Simulation summary

Compound	Space group	Case	Functional	Remark	Result	lab value
Ga2O3	Pbca	-	HSE06	-	calculated smallest direct gap 4.500 eV	Ga2O3 (β, C2/m): smallest direct gap 4.9 eV (ARPES)
ZnGa2S4	P-3m1	-	B1WC	-	calculated smallest direct gap 1.725 eV	-
triclinic NbS3	-	applied [100]–[010] shear of +4.5%	LDA	-	calculated smallest direct gap 0.637 eV	unstrained NbS3 (type II, P21/m): band gap 0.38 eV (Peierls (CDW) gap 2Δ, below the Peierls transition, resistivity)
chalcopyrite CuGaTe2	-	[110] axis strained uniaxially by -0.5%	LDA	-	calculated smallest direct gap 0.221 eV	unstrained CuGaTe2 (chalcopyrite, I-42d): band gap 1.23 eV
C10H6Cl2N2S2	P-1	under 4 GPa pressure	r²SCAN+rVV10	-	calculated smallest direct gap 2.325 eV	-
Tl3SeO4F	I4/mcm	[001] axis strained uniaxially by +2.4%	vdW-DF	-	calculated smallest direct gap 2.974 eV	-
Sr2Pb4O4BrCl3	P1	-2% biaxial strain in the (001) plane	r²SCAN+rVV10	-	calculated smallest direct gap 2.700 eV	-
spinel Ge3N4	-	-2.4% biaxial (110) strain at constant perpendicular cell length	r²SCAN50	-	calculated smallest direct gap 6.536 eV; median energy of the optical transitions 13.14 eV	-
I2Br	C2	-	DD-r²SCANH	doubtful: differences from other cells or methods may come from unequal k-meshes, smearings or other settings	calculated smallest direct gap 2.504 eV	-
YAgSe2	C2/m	-	DD-RSH-CAM	-	calculated smallest direct gap 2.884 eV	-
Ba2SbTaO6	R-3	under 6 GPa pressure	GLLB-SC	-	calculated smallest direct gap 2.826 eV	-
In5AlB2N8	P3m1	at 3 GPa	HSE06	-	calculated smallest direct gap 0.847 eV	-
Zr4Pt4SnGeSi2	Pm	[001] axis strained uniaxially by +1.2%	PBE0-1/3	-	calculated smallest direct gap 2.544 eV	-
CdZn2O3	P3m1	-	HSE06	-	calculated smallest direct gap 1.251 eV	-
M'-type LuTaO4	-	-	LAK	-	calculated smallest direct gap 5.115 eV	-
CaGe2O5	P-1	under 3 GPa pressure	HSE06	-	calculated smallest direct gap 4.876 eV	-